Relaxed structures from a DFT study of Ta at the Σ27 (115)[1-10] symmetric tilt grain boundary in fcc Cu

They can include metastable forms and reference structures, such as a clean host or a free molecule. Learned potentials proposed many of the starting structures, and made any amorphous part.

A periodic cell (Cu215Ta), relaxed in r2SCAN with the first 30 atoms held:
216
Lattice="7.5851 0 0 0 13.1378 0 0 0 24.9664" pbc="T T T"
Cu 0 7.559 0.283
Cu 2.528 7.559 0.283
Cu 5.057 7.559 0.283
Cu 1.264 2.945 0.716
Cu 3.793 2.945 0.716
Cu 6.321 2.945 0.716
Cu 1.264 5.498 1.005
Cu 3.793 5.498 1.005
Cu 6.321 5.498 1.005
Cu 0 10.713 0.956
Cu 2.528 10.713 0.956
Cu 5.057 10.713 0.956
Cu 1.264 12.79 1.396
Cu 3.793 12.79 1.396
Cu 6.321 12.79 1.396
Cu 1.264 6.221 23.57
Cu 3.793 6.221 23.57
Cu 6.321 6.221 23.57
Cu 0 4.144 24.01
Cu 2.528 4.144 24.01
Cu 5.057 4.144 24.01
Cu 1.264 12.067 23.961
Cu 3.793 12.067 23.961
Cu 6.321 12.067 23.961
Cu 1.264 9.514 24.25
Cu 3.793 9.514 24.25
Cu 6.321 9.514 24.25
Cu 0 0.99 24.683
Cu 2.528 0.99 24.683
Cu 5.057 0.99 24.683
Cu 1.262 8.716 2.035
Cu 3.79 8.715 2.035
Cu 6.317 8.716 2.036
Cu 0.003 1.589 2.287
Cu 2.532 1.588 2.285
Cu 5.061 1.588 2.285
Cu 2.526 4.087 2.632
Cu 5.055 4.087 2.632
Cu 7.583 4.088 2.631
Cu 2.521 6.682 3.007
Cu 5.05 6.684 3.007
Cu 7.579 6.68 3.008
Cu 1.26 10.967 3.085
Cu 3.79 10.965 3.074
Cu 6.319 10.968 3.086
Cu 1.268 0.125 3.815
Cu 3.796 0.123 3.811
Cu 6.326 0.124 3.815
Cu 1.262 2.538 4.231
Cu 3.79 2.536 4.226
Cu 6.319 2.538 4.231
Cu 2.526 9.144 4.181
Cu 5.045 9.143 4.18
Cu 7.579 9.136 4.173
Cu 1.256 4.98 4.596
Cu 3.784 4.983 4.593
Cu 6.312 4.979 4.597
Cu 2.53 11.611 5.146
Cu 5.048 11.611 5.146
Cu 1.254 7.339 5.245
Cu 3.779 7.339 5.249
Cu 6.305 7.339 5.245
Cu 7.582 11.612 5.155
Cu 2.528 0.894 5.805
Cu 5.052 0.893 5.803
Cu 7.583 0.892 5.808
Cu 2.524 3.288 6.224
Cu 5.042 3.287 6.224
Cu 7.575 3.283 6.226
Cu 1.255 9.854 6.253
Cu 3.782 9.865 6.273
Cu 6.309 9.853 6.252
Cu 2.514 5.672 6.663
Cu 5.04 5.67 6.663
Cu 7.569 5.668 6.659
Cu 1.266 12.353 7.228
Cu 3.784 12.353 7.236
Cu 6.301 12.351 7.229
Cu 2.511 8.091 7.337
Cu 5.04 8.09 7.337
Cu 7.568 8.079 7.33
Cu 1.268 1.599 7.864
Cu 3.786 1.575 7.87
Cu 6.303 1.598 7.862
Cu 1.248 4.033 8.227
Cu 3.776 4.011 8.233
Cu 6.305 4.032 8.229
Cu 7.571 10.535 8.341
Cu 2.51 10.566 8.361
Cu 5.045 10.565 8.358
Cu 1.245 6.433 8.661
Cu 3.772 6.43 8.661
Cu 6.298 6.433 8.662
Cu 1.244 8.701 9.429
Cu 3.772 8.714 9.428
Cu 6.3 8.701 9.43
Cu 2.557 13 9.514
Cu 5.014 12.993 9.514
Ta 7.579 13.01 9.525
Cu 2.513 2.467 9.841
Cu 5.046 2.466 9.84
Cu 7.572 2.526 9.848
Cu 2.505 4.958 10.174
Cu 5.033 4.958 10.173
Cu 7.561 4.991 10.183
Cu 1.259 10.897 10.539
Cu 3.777 10.931 10.521
Cu 6.295 10.9 10.535
Cu 1.252 6.876 11.105
Cu 3.772 6.864 11.099
Cu 6.292 6.877 11.105
Cu 1.261 1.149 11.538
Cu 3.781 1.117 11.508
Cu 6.299 1.143 11.538
Cu 2.516 8.919 11.588
Cu 5.027 8.921 11.585
Cu 7.565 8.918 11.583
Cu 3.77 3.632 11.759
Cu 1.24 3.658 11.773
Cu 6.298 3.655 11.771
Cu 2.507 12.2 12.201
Cu 5.046 12.197 12.204
Cu 7.569 12.196 12.219
Cu 2.513 5.567 12.797
Cu 5.033 5.566 12.797
Cu 7.565 5.575 12.798
Cu 1.241 10.207 13.196
Cu 3.77 10.225 13.184
Cu 6.3 10.208 13.195
Cu 2.509 2.506 13.485
Cu 5.031 2.506 13.485
Cu 7.563 2.503 13.484
Cu 1.25 7.63 13.52
Cu 3.778 7.625 13.523
Cu 6.303 7.63 13.52
Cu 1.245 0.405 13.903
Cu 3.774 0.405 13.888
Cu 6.303 0.404 13.905
Cu 1.246 4.473 14.579
Cu 3.774 4.477 14.591
Cu 6.303 4.473 14.579
Cu 2.503 11.584 14.758
Cu 5.032 11.583 14.758
Cu 7.56 11.577 14.768
Cu 2.516 9.084 15.116
Cu 5.038 9.085 15.116
Cu 7.569 9.08 15.119
Cu 2.513 6.503 15.526
Cu 5.047 6.504 15.528
Cu 7.572 6.502 15.522
Cu 1.245 2.199 15.602
Cu 3.772 2.198 15.609
Cu 6.3 2.199 15.603
Cu 1.237 13.032 16.308
Cu 3.766 13.033 16.306
Cu 6.294 13.032 16.308
Cu 2.512 4.016 16.705
Cu 5.045 4.016 16.705
Cu 7.571 4.018 16.701
Cu 1.248 10.626 16.718
Cu 3.774 10.629 16.715
Cu 6.301 10.627 16.719
Cu 1.255 8.198 17.095
Cu 3.783 8.197 17.095
Cu 6.311 8.198 17.095
Cu 2.508 1.525 17.671
Cu 5.038 1.525 17.67
Cu 7.566 1.526 17.668
Cu 1.257 5.836 17.735
Cu 3.786 5.834 17.732
Cu 6.315 5.836 17.734
Cu 2.509 12.253 18.305
Cu 5.039 12.253 18.304
Cu 7.566 12.253 18.304
Cu 2.521 9.872 18.728
Cu 5.045 9.873 18.727
Cu 7.576 9.873 18.726
Cu 1.252 3.287 18.755
Cu 3.782 3.288 18.754
Cu 6.312 3.287 18.756
Cu 2.527 7.489 19.157
Cu 5.055 7.489 19.157
Cu 7.583 7.489 19.158
Cu 1.249 0.769 19.746
Cu 3.779 0.768 19.742
Cu 6.308 0.768 19.746
Cu 2.526 5.069 19.802
Cu 5.055 5.069 19.802
Cu 7.583 5.068 19.803
Cu 1.254 11.549 20.369
Cu 3.783 11.55 20.367
Cu 6.312 11.549 20.37
Cu 1.262 9.116 20.731
Cu 3.79 9.115 20.734
Cu 6.319 9.116 20.731
Cu 2.523 2.572 20.809
Cu 5.05 2.571 20.809
Cu 7.579 2.571 20.812
Cu 1.27 6.705 21.15
Cu 3.798 6.705 21.15
Cu 6.327 6.705 21.15
Cu 1.264 4.409 21.878
Cu 3.791 4.41 21.877
Cu 6.319 4.408 21.878
Cu 2.522 0.11 21.97
Cu 5.05 0.109 21.971
Cu 7.578 0.109 21.973
Cu 2.526 10.658 22.333
Cu 5.053 10.657 22.334
Cu 7.582 10.656 22.334
Cu 0.004 8.161 22.678
Cu 2.532 8.161 22.679
Cu 5.062 8.161 22.679
Cu 1.262 2.152 22.939
Cu 3.79 2.153 22.938
Cu 6.318 2.152 22.94

A periodic cell (Cu215Ta), relaxed in r2SCAN with the first 30 atoms held:
216
Lattice="7.5851 0 0 0 13.1378 0 0 0 24.9664" pbc="T T T"
Cu 0 7.559 0.283
Cu 2.528 7.559 0.283
Cu 5.057 7.559 0.283
Cu 1.264 2.945 0.716
Cu 3.793 2.945 0.716
Cu 6.321 2.945 0.716
Cu 1.264 5.498 1.005
Cu 3.793 5.498 1.005
Cu 6.321 5.498 1.005
Cu 0 10.713 0.956
Cu 2.528 10.713 0.956
Cu 5.057 10.713 0.956
Cu 1.264 12.79 1.396
Cu 3.793 12.79 1.396
Cu 6.321 12.79 1.396
Cu 1.264 6.221 23.57
Cu 3.793 6.221 23.57
Cu 6.321 6.221 23.57
Cu 0 4.144 24.01
Cu 2.528 4.144 24.01
Cu 5.057 4.144 24.01
Cu 1.264 12.067 23.961
Cu 3.793 12.067 23.961
Cu 6.321 12.067 23.961
Cu 1.264 9.514 24.25
Cu 3.793 9.514 24.25
Cu 6.321 9.514 24.25
Cu 0 0.99 24.683
Cu 2.528 0.99 24.683
Cu 5.057 0.99 24.683
Cu 1.261 8.726 2.018
Cu 3.791 8.725 2.018
Cu 6.317 8.726 2.017
Cu 0.004 1.6 2.285
Cu 2.531 1.6 2.285
Cu 5.06 1.6 2.283
Cu 2.526 4.102 2.634
Cu 5.055 4.104 2.635
Cu 7.584 4.103 2.635
Cu 2.522 6.692 2.997
Cu 5.051 6.69 3
Cu 7.578 6.691 2.999
Cu 1.263 10.982 3.079
Cu 3.789 10.977 3.078
Cu 6.322 10.977 3.078
Cu 1.267 0.145 3.804
Cu 3.794 0.145 3.802
Cu 6.324 0.145 3.803
Cu 2.522 9.143 4.141
Cu 5.051 9.139 4.141
Cu 7.58 9.143 4.142
Cu 1.262 2.571 4.227
Cu 3.79 2.569 4.224
Cu 6.32 2.57 4.224
Cu 1.257 5.007 4.607
Cu 3.784 5.006 4.606
Cu 6.315 5.006 4.607
Cu 2.525 11.643 5.137
Cu 5.053 11.636 5.122
Cu 7.582 11.643 5.138
Cu 1.253 7.359 5.24
Cu 3.777 7.361 5.236
Cu 6.311 7.362 5.238
Cu 2.522 0.95 5.778
Cu 5.053 0.946 5.771
Cu 7.583 0.949 5.778
Cu 2.517 3.342 6.235
Cu 5.047 3.342 6.226
Cu 7.577 3.342 6.236
Cu 1.254 9.862 6.19
Cu 3.786 9.865 6.194
Cu 6.308 9.866 6.194
Cu 2.512 5.72 6.688
Cu 5.041 5.728 6.676
Cu 7.57 5.72 6.688
Cu 1.256 12.422 7.175
Cu 3.79 12.419 7.16
Cu 6.306 12.417 7.16
Cu 2.512 8.128 7.322
Cu 5.04 8.126 7.321
Cu 7.568 8.129 7.322
Cu 1.252 1.672 7.831
Cu 3.784 1.677 7.811
Cu 6.304 1.675 7.811
Cu 3.786 4.107 8.248
Cu 6.293 4.106 8.247
Cu 2.513 10.617 8.236
Cu 5.042 10.619 8.245
Cu 7.572 10.617 8.235
Cu 1.247 4.101 8.261
Cu 1.242 6.513 8.698
Cu 3.773 6.508 8.698
Cu 6.296 6.507 8.697
Cu 2.536 13.112 9.305
Cu 5.042 13.096 9.316
Cu 7.545 13.106 9.308
Cu 1.245 8.832 9.389
Cu 3.769 8.822 9.384
Cu 6.306 8.821 9.385
Cu 2.536 2.533 9.813
Cu 5.039 2.495 9.822
Cu 7.542 2.531 9.811
Cu 5.033 5.026 10.228
Cu 2.51 5.051 10.225
Cu 7.558 5.051 10.226
Cu 3.77 11.139 10.347
Cu 6.306 11.137 10.348
Cu 1.247 11.186 10.348
Cu 1.249 7.032 11.121
Cu 3.78 7.032 11.12
Cu 6.301 7.031 11.12
Cu 3.809 0.924 11.395
Cu 6.269 0.921 11.397
Ta 1.247 0.957 11.453
Cu 2.506 9.169 11.486
Cu 5.036 9.169 11.479
Cu 7.567 9.166 11.488
Cu 1.24 3.628 11.745
Cu 3.766 3.572 11.746
Cu 6.302 3.57 11.745
Cu 2.524 11.947 12.304
Cu 7.55 11.95 12.303
Cu 5.036 11.971 12.269
Cu 5.043 5.549 12.715
Cu 2.517 5.574 12.73
Cu 7.566 5.575 12.73
Cu 3.78 10.043 13.341
Cu 6.288 10.046 13.338
Cu 1.242 10.052 13.339
Cu 2.498 2.395 13.431
Cu 5.034 2.382 13.415
Cu 7.571 2.39 13.431
Cu 1.251 7.567 13.556
Cu 3.787 7.558 13.56
Cu 6.299 7.561 13.56
Cu 3.767 0.306 13.845
Cu 6.306 0.305 13.849
Cu 1.245 0.283 13.951
Cu 1.248 4.405 14.487
Cu 3.782 4.407 14.489
Cu 6.3 4.407 14.49
Cu 2.508 11.491 14.833
Cu 5.033 11.515 14.809
Cu 7.56 11.493 14.831
Cu 2.514 8.974 15.206
Cu 5.042 8.977 15.217
Cu 7.566 8.975 15.204
Cu 3.777 2.143 15.55
Cu 2.517 6.408 15.54
Cu 7.572 6.409 15.539
Cu 1.243 2.138 15.571
Cu 6.293 2.143 15.551
Cu 5.045 6.415 15.554
Cu 3.769 12.995 16.299
Cu 6.296 12.994 16.302
Cu 1.24 12.975 16.351
Cu 2.516 3.976 16.632
Cu 5.042 3.979 16.642
Cu 7.568 3.977 16.632
Cu 1.247 10.56 16.764
Cu 3.781 10.573 16.762
Cu 6.301 10.574 16.761
Cu 1.254 8.119 17.148
Cu 3.779 8.127 17.155
Cu 6.315 8.128 17.156
Cu 2.514 1.502 17.643
Cu 5.038 1.503 17.642
Cu 7.562 1.502 17.643
Cu 1.257 5.759 17.756
Cu 3.784 5.763 17.756
Cu 6.314 5.764 17.757
Cu 2.52 12.218 18.317
Cu 5.039 12.226 18.309
Cu 7.561 12.218 18.318
Cu 1.254 3.271 18.716
Cu 3.783 3.272 18.718
Cu 6.31 3.272 18.719
Cu 2.52 9.83 18.757
Cu 5.048 9.836 18.758
Cu 7.577 9.83 18.758
Cu -0.001 7.439 19.189
Cu 2.523 7.439 19.189
Cu 5.054 7.442 19.187
Cu 1.251 0.751 19.725
Cu 3.779 0.754 19.726
Cu 6.307 0.754 19.726
Cu 2.526 5.025 19.826
Cu 5.053 5.028 19.827
Cu 7.582 5.025 19.824
Cu 1.256 11.529 20.371
Cu 3.786 11.533 20.378
Cu 6.311 11.534 20.377
Cu 2.522 2.557 20.792
Cu 5.05 2.558 20.792
Cu 7.58 2.557 20.791
Cu 1.262 9.09 20.752
Cu 3.791 9.093 20.751
Cu 6.319 9.093 20.751
Cu 1.269 6.676 21.169
Cu 3.796 6.678 21.166
Cu 6.326 6.679 21.166
Cu 1.263 4.384 21.889
Cu 3.791 4.385 21.89
Cu 6.32 4.385 21.89
Cu 2.521 0.099 21.961
Cu 5.05 0.102 21.956
Cu 7.579 0.099 21.961
Cu 5.054 10.65 22.342
Cu 2.526 10.651 22.339
Cu 7.583 10.65 22.338
Cu 0.004 8.152 22.688
Cu 2.533 8.153 22.687
Cu 5.061 8.153 22.686
Cu 1.262 2.136 22.93
Cu 3.791 2.138 22.932
Cu 6.318 2.138 22.931

A periodic cell (Cu215Ta), relaxed in r2SCAN with the first 30 atoms held:
216
Lattice="7.5851 0 0 0 13.1378 0 0 0 24.9664" pbc="T T T"
Cu 0 7.559 0.283
Cu 2.528 7.559 0.283
Cu 5.057 7.559 0.283
Cu 1.264 2.945 0.716
Cu 3.793 2.945 0.716
Cu 6.321 2.945 0.716
Cu 1.264 5.498 1.005
Cu 3.793 5.498 1.005
Cu 6.321 5.498 1.005
Cu 0 10.713 0.956
Cu 2.528 10.713 0.956
Cu 5.057 10.713 0.956
Cu 1.264 12.79 1.396
Cu 3.793 12.79 1.396
Cu 6.321 12.79 1.396
Cu 1.264 6.221 23.57
Cu 3.793 6.221 23.57
Cu 6.321 6.221 23.57
Cu 0 4.144 24.01
Cu 2.528 4.144 24.01
Cu 5.057 4.144 24.01
Cu 1.264 12.067 23.961
Cu 3.793 12.067 23.961
Cu 6.321 12.067 23.961
Cu 1.264 9.514 24.25
Cu 3.793 9.514 24.25
Cu 6.321 9.514 24.25
Cu 0 0.99 24.683
Cu 2.528 0.99 24.683
Cu 5.057 0.99 24.683
Cu 1.261 8.72 2.027
Cu 3.786 8.72 2.022
Cu 6.321 8.719 2.022
Cu 0.003 1.588 2.285
Cu 2.531 1.588 2.285
Cu 5.06 1.589 2.285
Cu 2.526 4.088 2.63
Cu 5.055 4.088 2.63
Cu 7.584 4.087 2.63
Cu 2.522 6.68 2.999
Cu 5.05 6.681 2.997
Cu 7.578 6.679 3.001
Cu 1.263 10.969 3.087
Cu 3.791 10.971 3.087
Cu 6.319 10.971 3.088
Cu 1.266 0.124 3.813
Cu 3.794 0.128 3.813
Cu 6.324 0.128 3.812
Cu 5.05 9.126 4.138
Cu 1.261 2.539 4.225
Cu 3.789 2.542 4.227
Cu 6.319 2.542 4.227
Cu 2.521 9.132 4.158
Cu 7.579 9.132 4.158
Cu 1.257 4.974 4.598
Cu 3.784 4.983 4.594
Cu 6.314 4.983 4.594
Cu 1.251 7.33 5.231
Cu 3.784 7.34 5.238
Cu 6.303 7.339 5.237
Cu 2.525 11.622 5.164
Cu 5.053 11.626 5.16
Cu 7.583 11.622 5.165
Cu 2.519 0.9 5.804
Cu 5.051 0.907 5.799
Cu 7.584 0.899 5.805
Cu 2.517 3.288 6.228
Cu 5.046 3.306 6.218
Cu 7.575 3.288 6.228
Cu 1.253 9.838 6.216
Cu 3.793 9.836 6.204
Cu 6.299 9.836 6.204
Cu 2.517 5.673 6.662
Cu 5.041 5.683 6.667
Cu 7.564 5.673 6.661
Cu 3.789 12.377 7.229
Cu 6.307 12.376 7.227
Cu 2.514 8.079 7.316
Cu 5.039 8.098 7.342
Cu 7.564 8.078 7.315
Cu 1.256 12.364 7.257
Cu 3.79 1.618 7.844
Cu 6.298 1.62 7.842
Cu 1.251 1.6 7.859
Cu 1.246 4.021 8.233
Cu 3.775 4.041 8.232
Cu 6.302 4.041 8.232
Cu 2.537 10.537 8.269
Cu 7.545 10.535 8.269
Cu 5.042 10.566 8.303
Cu 1.242 6.414 8.651
Cu 3.769 6.453 8.674
Cu 6.301 6.453 8.675
Cu 1.244 8.691 9.397
Cu 3.769 8.745 9.431
Cu 6.303 8.745 9.429
Cu 2.556 13.077 9.421
Cu 7.534 13.077 9.416
Cu 5.045 13.052 9.459
Cu 2.515 2.48 9.83
Cu 5.039 2.471 9.828
Cu 7.564 2.481 9.831
Cu 2.503 4.97 10.185
Cu 5.033 4.971 10.179
Cu 7.562 4.972 10.186
Ta 1.249 11.043 10.49
Cu 3.807 11.018 10.473
Cu 6.276 11.017 10.474
Cu 1.245 6.887 11.093
Cu 3.781 6.89 11.103
Cu 6.292 6.891 11.104
Cu 1.248 1.002 11.429
Cu 3.778 1.092 11.496
Cu 6.306 1.091 11.497
Cu 2.509 8.938 11.583
Cu 7.564 8.941 11.578
Cu 5.035 8.969 11.561
Cu 1.24 3.582 11.736
Cu 3.767 3.608 11.741
Cu 6.297 3.608 11.74
Cu 2.569 12.193 12.313
Cu 5.042 12.183 12.255
Cu 7.514 12.189 12.319
Cu 2.507 5.546 12.765
Cu 5.038 5.535 12.768
Cu 7.57 5.547 12.764
Cu 1.242 10.209 13.218
Cu 3.772 10.186 13.22
Cu 6.298 10.183 13.221
Cu 2.507 2.509 13.479
Cu 5.035 2.514 13.477
Cu 7.562 2.511 13.481
Cu 1.251 7.614 13.52
Cu 3.784 7.602 13.524
Cu 6.302 7.603 13.521
Cu 1.25 0.423 13.9
Cu 3.797 0.435 13.93
Cu 6.288 0.436 13.932
Cu 1.246 4.484 14.577
Cu 3.775 4.487 14.578
Cu 6.305 4.489 14.578
Cu 2.508 11.585 14.789
Cu 5.035 11.587 14.772
Cu 7.56 11.583 14.793
Cu 2.513 9.07 15.13
Cu 5.042 9.073 15.123
Cu 7.571 9.068 15.131
Cu 2.517 6.504 15.534
Cu 5.045 6.501 15.544
Cu 7.574 6.505 15.536
Cu 1.244 2.209 15.605
Cu 3.773 2.218 15.614
Cu 6.298 2.22 15.613
Cu 1.24 13.044 16.316
Cu 3.768 13.042 16.32
Cu 6.296 13.043 16.321
Cu 2.514 4.031 16.702
Cu 5.042 4.034 16.706
Cu 7.572 4.03 16.701
Cu 1.248 10.628 16.725
Cu 3.779 10.629 16.724
Cu 6.302 10.628 16.725
Cu 1.254 8.201 17.107
Cu 3.785 8.201 17.108
Cu 6.31 8.2 17.108
Cu 2.51 1.535 17.677
Cu 5.039 1.532 17.675
Cu 7.568 1.535 17.676
Cu 1.258 5.841 17.742
Cu 3.785 5.84 17.746
Cu 6.317 5.839 17.747
Cu 2.511 12.258 18.311
Cu 5.04 12.255 18.31
Cu 7.568 12.259 18.31
Cu 2.519 9.877 18.733
Cu 5.047 9.874 18.733
Cu 7.575 9.878 18.734
Cu 1.254 3.299 18.752
Cu 3.784 3.295 18.755
Cu 6.311 3.296 18.754
Cu 2.527 7.494 19.166
Cu 5.054 7.491 19.169
Cu 7.583 7.495 19.165
Cu 1.251 0.773 19.748
Cu 3.78 0.771 19.749
Cu 6.307 0.771 19.749
Cu 2.527 5.071 19.809
Cu 5.055 5.071 19.811
Cu 7.584 5.071 19.808
Cu 1.255 11.553 20.372
Cu 3.785 11.553 20.374
Cu 6.311 11.553 20.374
Cu 1.262 9.119 20.738
Cu 3.79 9.119 20.737
Cu 6.319 9.119 20.737
Cu 2.522 2.576 20.807
Cu 5.051 2.574 20.811
Cu 7.58 2.576 20.808
Cu 1.27 6.706 21.153
Cu 3.797 6.707 21.155
Cu 6.328 6.706 21.155
Cu 1.264 4.41 21.881
Cu 3.792 4.41 21.88
Cu 6.322 4.41 21.881
Cu 2.522 0.111 21.97
Cu 5.051 0.112 21.979
Cu 7.579 0.111 21.971
Cu 2.525 10.659 22.336
Cu 5.054 10.657 22.338
Cu 7.582 10.659 22.336
Cu 0.005 8.161 22.681
Cu 2.532 8.162 22.681
Cu 5.061 8.162 22.681
Cu 1.262 2.151 22.937
Cu 3.789 2.154 22.939
Cu 6.32 2.154 22.939

A periodic cell (Cu215Ta), relaxed in r2SCAN with the first 30 atoms held:
216
Lattice="7.5851 0 0 0 13.1378 0 0 0 24.9664" pbc="T T T"
Cu 0 7.559 0.283
Cu 2.528 7.559 0.283
Cu 5.057 7.559 0.283
Cu 1.264 2.945 0.716
Cu 3.793 2.945 0.716
Cu 6.321 2.945 0.716
Cu 1.264 5.498 1.005
Cu 3.793 5.498 1.005
Cu 6.321 5.498 1.005
Cu 0 10.713 0.956
Cu 2.528 10.713 0.956
Cu 5.057 10.713 0.956
Cu 1.264 12.79 1.396
Cu 3.793 12.79 1.396
Cu 6.321 12.79 1.396
Cu 1.264 6.221 23.57
Cu 3.793 6.221 23.57
Cu 6.321 6.221 23.57
Cu 0 4.144 24.01
Cu 2.528 4.144 24.01
Cu 5.057 4.144 24.01
Cu 1.264 12.067 23.961
Cu 3.793 12.067 23.961
Cu 6.321 12.067 23.961
Cu 1.264 9.514 24.25
Cu 3.793 9.514 24.25
Cu 6.321 9.514 24.25
Cu 0 0.99 24.683
Cu 2.528 0.99 24.683
Cu 5.057 0.99 24.683
Cu 1.26 8.723 2.028
Cu 3.789 8.72 2.031
Cu 6.319 8.723 2.029
Cu 0.003 1.593 2.284
Cu 2.53 1.595 2.284
Cu 5.061 1.596 2.284
Cu 2.525 4.095 2.632
Cu 5.056 4.095 2.632
Cu 7.583 4.095 2.635
Cu 2.52 6.685 3.001
Cu 5.052 6.684 3.002
Cu 7.579 6.686 3.002
Cu 1.26 10.978 3.083
Cu 3.791 10.972 3.088
Cu 6.321 10.978 3.084
Cu 1.265 0.138 3.811
Cu 3.793 0.129 3.794
Cu 6.321 0.138 3.811
Cu 1.26 2.554 4.23
Cu 3.79 2.552 4.223
Cu 6.32 2.554 4.23
Cu 2.517 9.15 4.162
Cu 5.055 9.15 4.163
Cu 7.579 9.144 4.165
Cu 1.256 4.992 4.604
Cu 3.785 4.992 4.596
Cu 6.314 4.992 4.604
Cu 1.251 7.35 5.238
Cu 3.779 7.358 5.224
Cu 6.308 7.35 5.238
Cu 2.525 11.637 5.157
Cu 5.05 11.636 5.156
Cu 7.581 11.634 5.151
Cu 2.535 0.92 5.781
Cu 5.039 0.919 5.781
Cu 7.578 0.92 5.794
Cu 2.523 3.319 6.226
Cu 5.042 3.317 6.225
Cu 7.575 3.312 6.238
Cu 1.253 9.869 6.228
Cu 3.781 9.863 6.226
Cu 6.309 9.87 6.228
Cu 2.522 5.708 6.664
Cu 5.032 5.706 6.665
Cu 7.569 5.699 6.672
Cu 1.254 12.397 7.22
Cu 3.782 12.405 7.231
Cu 6.311 12.395 7.217
Cu 2.51 8.108 7.319
Cu 5.039 8.108 7.319
Cu 7.567 8.108 7.317
Cu 1.28 1.629 7.826
Cu 6.276 1.621 7.831
Cu 3.779 1.633 7.858
Cu 1.268 4.09 8.237
Cu 6.282 4.085 8.236
Cu 3.776 4.063 8.254
Cu 2.511 10.598 8.289
Cu 5.042 10.598 8.291
Cu 7.569 10.585 8.29
Cu 1.245 6.482 8.681
Cu 3.771 6.468 8.68
Cu 6.298 6.48 8.681
Cu 1.245 8.774 9.395
Cu 3.771 8.775 9.391
Cu 6.299 8.772 9.395
Cu 7.569 13.018 9.427
Cu 2.506 13.074 9.448
Cu 5.045 13.072 9.446
Cu 2.546 2.502 9.875
Cu 5.005 2.497 9.878
Ta 7.569 2.504 9.893
Cu 2.506 5.013 10.227
Cu 5.034 5.011 10.227
Cu 7.562 5.068 10.244
Cu 1.248 11.036 10.423
Cu 6.299 11.033 10.425
Cu 3.773 11.061 10.405
Cu 1.259 6.994 11.11
Cu 3.776 6.977 11.098
Cu 6.291 6.994 11.111
Cu 1.288 1.002 11.522
Cu 3.776 1.026 11.493
Cu 6.265 0.997 11.518
Cu 2.514 9.083 11.522
Cu 5.028 9.083 11.522
Cu 7.564 9.069 11.525
Cu 3.768 3.649 11.815
Cu 6.277 3.679 11.848
Cu 1.262 3.684 11.85
Cu 2.521 12.08 12.245
Cu 5.026 12.079 12.244
Cu 7.568 12.104 12.236
Cu 2.52 5.64 12.791
Cu 5.029 5.638 12.791
Cu 7.566 5.638 12.787
Cu 1.24 10.178 13.257
Cu 3.77 10.159 13.276
Cu 6.299 10.177 13.257
Cu 2.506 2.381 13.445
Cu 5.033 2.38 13.443
Cu 7.562 2.372 13.425
Cu 1.249 7.667 13.512
Cu 3.776 7.673 13.51
Cu 6.303 7.666 13.513
Cu 1.248 0.31 13.915
Cu 3.772 0.315 13.897
Cu 6.3 0.311 13.914
Cu 1.248 4.404 14.501
Cu 3.775 4.388 14.488
Cu 6.302 4.405 14.502
Cu 2.504 11.532 14.822
Cu 5.033 11.533 14.821
Cu 7.561 11.535 14.821
Cu 2.508 9.039 15.17
Cu 5.045 9.039 15.169
Cu 7.568 9.043 15.16
Cu 2.518 6.446 15.494
Cu 5.039 6.446 15.492
Cu 7.572 6.449 15.492
Cu 1.238 2.157 15.576
Cu 3.771 2.151 15.578
Cu 6.301 2.157 15.575
Cu 1.238 13.007 16.334
Cu 3.767 13.004 16.329
Cu 6.298 13.007 16.333
Cu 2.516 3.997 16.644
Cu 5.039 3.996 16.645
Cu 7.57 3.999 16.644
Cu 1.246 10.592 16.759
Cu 3.777 10.592 16.756
Cu 6.307 10.592 16.758
Cu 1.25 8.15 17.112
Cu 3.781 8.153 17.115
Cu 6.312 8.15 17.113
Cu 2.51 1.516 17.66
Cu 5.037 1.516 17.661
Cu 7.566 1.515 17.664
Cu 1.257 5.794 17.727
Cu 3.784 5.794 17.728
Cu 6.313 5.794 17.726
Cu 2.512 12.233 18.322
Cu 5.04 12.234 18.321
Cu 7.569 12.236 18.326
Cu 1.254 3.291 18.718
Cu 3.781 3.291 18.723
Cu 6.311 3.291 18.718
Cu 2.519 9.847 18.749
Cu 7.575 9.844 18.749
Cu 5.048 9.847 18.75
Cu 2.523 7.459 19.164
Cu 5.053 7.46 19.164
Cu 7.581 7.458 19.167
Cu 1.252 0.762 19.742
Cu 3.779 0.762 19.741
Cu 6.306 0.762 19.742
Cu 2.526 5.051 19.809
Cu 5.055 5.05 19.809
Cu 7.583 5.051 19.808
Cu 1.256 11.539 20.381
Cu 3.784 11.539 20.379
Cu 6.312 11.539 20.381
Cu 1.262 9.1 20.743
Cu 3.79 9.101 20.743
Cu 6.318 9.101 20.745
Cu 2.522 2.573 20.79
Cu 5.051 2.574 20.789
Cu 7.579 2.572 20.789
Cu 1.269 6.691 21.158
Cu 3.796 6.692 21.156
Cu 6.325 6.691 21.157
Cu 1.263 4.398 21.882
Cu 3.792 4.4 21.884
Cu 6.321 4.399 21.882
Cu 2.522 0.106 21.969
Cu 5.049 0.105 21.968
Cu 7.578 0.105 21.967
Cu 2.526 10.651 22.34
Cu 5.054 10.651 22.34
Cu 7.582 10.651 22.34
Cu 0.004 8.156 22.684
Cu 2.532 8.155 22.684
Cu 5.06 8.155 22.684
Cu 1.261 2.146 22.93
Cu 3.791 2.144 22.927
Cu 6.319 2.146 22.93
